Calculated properties

1. Ba4Ir2O9 (P-3m1): r²SCAN lattice constant a 5.863 Å, lattice constant c 8.064 Å, density 7.456 g/cm³, mean distance to the nearest neighbour 2.165 Å, mean distance from Ba to its 6 nearest neighbours 2.786 Å
2. SnSb2Te4 (R-3m), substitutional Nb impurity at the Sb site, on 1 of 8 sublattice sites: r2SCAN+rVV10 lattice constant a 4.327 Å, lattice constant c 41.59 Å, mean distance from the doped site to its 6 nearest neighbours 2.894 Å, change in volume per atom -1.454 %
3. Mo8Co5Ir3 (Fmm2): optB88-vdW density of states within about 0.4 eV of the Fermi level 0.926 states/eV per atom
4. ZnAl4O7 (C2/c), neutral Al vacancy defect (site 2 of 2), 48-atom supercell, referenced to the pure elements: r²SCAN formation energy 13.1 eV
5. LaZr2Ir2 (100) surface (I4/mmm), 4.5 Å slab: r2SCAN+SOC (remark: doubtful: it includes the strain energy of another functional's geometry) surface energy 1.5 J/m²
6. Cs2SeF4Cl2 (I4/m), (101) surface, 5.8 Å film: r²SCAN electron affinity 2.9 eV
7. Y2IrSi2 (100) surface (P4/mbm), 12.9 Å slab: r2SCAN+SOC surface energy 1.6 J/m²
8. K2CdPbO4 (P2/m): MACE-MPA-0 (machine-learned potential) shear modulus (Hill average) 32.78 GPa, Young's modulus (Hill average) 84.96 GPa, Poisson's ratio (Hill average) 0.296, longitudinal speed of sound in a polycrystal 4.371 km/s, transverse speed of sound in a polycrystal 2.353 km/s, elastic Debye temperature 309.1 K
9. TiWNiCu (P4mm): r²SCAN density of states within about 0.4 eV of the Fermi level 0.748 states/eV per atom, spin polarisation near the Fermi level 11.35 %, largest spin moment on one atom 0.612 μB
10. Y2Sc4InN7 (C2/m), neutral Y vacancy defect, 42-atom supercell, referenced to the pure elements: r2SCAN+rVV10 formation energy 9.7 eV
11. perovskite YGaO3 (Pnma), substitutional Sr impurity at the Y site, on 1 of 8 sublattice sites: GGA-PBEsol substitution energy 4.3 eV
12. Ba3SbO6 (R-3), substitutional Sn impurity at the Sb site, on 1 of 4 sublattice sites: HSE density of states within about 0.4 eV of the Fermi level 0.583 states/eV per atom
13. Mn (P63/mmc), (0001) surface, 15.9 Å film: r²SCAN work function 5.1 eV [experiment: Mn (I-43m): work function = 4.1 eV (photoelectric)]
14. MgLa12Al3 (P4/mmm), neutral La vacancy defect (site 4 of 5), 32-atom supercell, referenced to the pure elements: GGA-PBEsol formation energy 1.4 eV
15. Si3CGe2 (Cm), neutral Si vacancy defect (site 2 of 3), 36-atom supercell, referenced to the pure elements: r²SCAN formation energy 3.1 eV
16. Ba2PtCu (R3m), (11-20) surface, 8.9 Å film: vdW-DF3-opt2 work function 2.9 eV
17. AgCu2 (Fd-3m): r²SCAN density of states within about 0.4 eV of the Fermi level 0.278 states/eV per atom
18. La2CuSn6 (010) surface (Amm2), 6.7 Å slab: GGA-PBEsol (remark: doubtful) density of states within about 0.2 eV of the Fermi level 0.583 states/eV per atom
19. BaSr4Ca8 (100) surface (C2/m), 18.9 Å slab: HSE work function 2.7 eV
20. Cd4OF6 (P42/nmc), H substituting for F (site 1 of 2), 1 in 24: HSE lattice constant a 7.515 Å, lattice constant c 5.476 Å, mean distance from the doped site to its 4 nearest neighbours 2.292 Å, change in volume per atom -0.050 %
21. SrCuO6I (P312), neutral I self-interstitial, supercell of 27 atoms: GGA-PBEsol (remark: doubtful: two programs disagree under PBEsol) net spin moment of the cell 3 μB, largest spin moment on one atom 0.606 μB
22. TlAu3O6 (C2/m), neutral Tl interstitial, 30-atom cell: LDA calculated widest gap near the Fermi level 0.690 eV, calculated gap between filled and empty levels 0.000 eV
23. AuCu3-type UPb3: HSE (remark: not the ground state) density of states within about 0.2 eV of the Fermi level 0.507 states/eV per atom, spin polarisation near the Fermi level 3.30 %, largest spin moment on one atom 2.697 μB [experiment: ordered moment = 1.7 μB (AuCu3 type, for U, neutron diffraction or Mössbauer)]
24. Ga3Al2AsNP3 (C2221): r²SCAN volume 18 Å³ per atom